First-principles data

With r²SCAN, we obtain for ordered Cd0.2Zn0.8O (I-4m2, no. 119) an energy of formation of -1.5 eV per atom.